When the (010) surface plane of NiY2BaO5 in Immm, orthorhombic (outermost layer 2 O, subsurface BaY2NiO, from the bulk band edges) is calculated with HSE06 hybrid DFT, the electron affinity is 2.53 eV. When the (201) surface of Y2Be2GeO7 in P-421m (ending in 2 O over O, from the bulk band edges) is calculated with HSE06 hybrid DFT, the electron affinity is 1.13 eV. We ran r2SCAN meta-GGA on the (11-2) surface of CaCr(PO4)2 in C2/m (ending in O over O, from the bulk band edges) and found that its electron affinity is 7.15 eV. We ran r2SCAN+rVV10 on the (11-1) surface plane of Cs2GeSe4 in C2/m, monoclinic (outermost layer Cs, subsurface Se, from the bulk band edges) and found that its electron affinity is 2.32 eV. When the (01-12) surface plane of CoYSr3O6 in R-3c, rhombohedral (outermost layer a half layer of Co, subsurface O, from the bulk band edges) is calculated with HSE06 hybrid DFT, the electron affinity is 0.94 eV. We ran HSE06 hybrid DFT on the (101) surface plane of K4GeO4 in P-1, triclinic (outermost layer K, subsurface K and 2 O, from the bulk band edges) and found that its electron affinity is -1.00 eV. We ran HSE06 hybrid DFT on the (10-14) surface plane of TiSrO3 in R-3c, rhombohedral (outermost layer O, subsurface SrTiO, from the bulk band edges) and found that its electron affinity is 3.75 eV. As measured, TiSrO3 (perovskite, Pm-3m) has an electron affinity of 4.1 eV. We ran HSE06 hybrid DFT on the (100) surface of BaSrZnAs2 in Cmc21 (ending in BaSrZnAs2 over BaSrZnAs2, from the bulk band edges) and found that its electron affinity is 2.56 eV. When the (11-20) surface plane of GaInZn4O7 in P63/mmc, hexagonal (outermost layer GaInZn4O7, subsurface GaInZn4O7, from the bulk band edges) is calculated with r2SCAN meta-GGA, the electron affinity is 4.54 eV. We ran r2SCAN+U on the (121) surface plane of FeHoO3 in Pnma, orthorhombic (outermost layer O, subsurface 2 O, O and O, from the bulk band edges) (remark: 4f levels left out) and found that its electron affinity is 3.91 eV. When the (100) surface plane of suredaite (SnPbS3) (outermost layer Pb, subsurface S, from the bulk band edges) is calculated with HSE06 hybrid DFT, the electron affinity is 4.32 eV. When the (110) surface plane of Al2GeTe in I-42d, tetragonal (outermost layer Al, subsurface GeTe, from the bulk band edges) is calculated with HSE06 hybrid DFT, the electron affinity is 3.60 eV.